Compound	Space group	Case	Method	Conduction band minimum below the vacuum level [eV]
PRhS(0 1 0)	Pca2₁	outermost layer S, subsurface Rh, from the bulk band edges	HSE06	3.91
cation-ordered orthorhombic zinc titanium nitride(1 1 0)	-	outermost layer TiN, subsurface N, from the bulk band edges	r2SCAN	2.36
gahnite (zinc aluminate)	-	(1 0 0) slab, outermost layer half a layer of Zn, subsurface 2 O, from the bulk band edges	r2SCAN	1.77
Mg₃Nb₆O₁₁(0001)	P-3m1	outermost layer Mg, subsurface 3 O, from the bulk band edges	HSE06	2.91
HgC4N3H5Cl2	P21/m	(011) surface, ending in H over NH2, HCl (out of HCl2) and C3N, from the bulk band edges	HSE06	2.70
BiInO3	C2/c	(111) surface, ending in half a plane of O over Bi, from the bulk band edges	HSE06	2.50
O₈P₂SrTi(2 0 -1)	C2/c	outermost layer half a layer of SrO₂, subsurface 2 O, from the bulk band edges	HSE06	4.31
NaS₇SiY₃(10-10)	P6₃	outermost layer half a layer of Na, subsurface S, from the bulk band edges	r2SCAN	1.71
AgTeTl(1 0 1)	Pnma	outermost layer Tl, subsurface Tl and Te, from the bulk band edges	HSE06	3.27
As₂Hg(0001)	P-3m1	outermost layer As, subsurface As, from the bulk band edges	HSE06	4.37
BaCrF4	I4/mcm	(101) surface, ending in half a plane of Cr over F, from the bulk band edges	HSE06	1.18
AlFeMgO₄(1 1 0)	P4₁22	outermost layer half a layer of Mg, subsurface FeAlO₃, from the bulk band edges	HSE06	3.30